The etch step (*N)2(*NH)SiF + HF(g) + NH3(g) → (*N)(*NH)SiF2 + *NH + NH3(g) (HF breaking the Si-N back bond (to *N), with NH3 as the proton's relay) on β-Si3N4(0001) with 6.0 OH and 6.0 NH per nm² (1.50 nm² cell) was studied in r²SCAN+rVV10 (remark: the surface is metastable, as it has a lower form), where its dipole moment change Δμz per cell (z pointing out of the surface, after minus before the step, any volatile product removed) equals 0.00 e Å. Within r²SCAN+rVV10, the etch step (*NH)2(*O)SiF + H2O(g) → (*NH)2SiF(OH) + *OH (H2O breaking the Si-O back bond; NH in place of two of the site's O neighbours) on α-cristobalite SiO2(101) with 4.9 single silanols per nm² (1.63 nm² cell) is found to have a Δμ⊥ per cell (initial surface → adsorbed products, outward positive) of 0.17 e Å. Within r²SCAN+rVV10, the etch step (*Si)2(*SiH)SiH + H(g) → (*Si)(*SiH)SiH2 + *Si (H• breaking the Si-Si back bond; doped with P; P in place of a subsurface Si, two bonds from the site) on Si(100)-(2×1), with one H on each dimer atom (1.18 nm² cell) (remark: for very heavy doping, and the dopant's effect is uncertain by about 0.1 eV) is found to have a Δμ⊥ per cell (initial surface → adsorbed products, outward positive) of -0.20 e Å.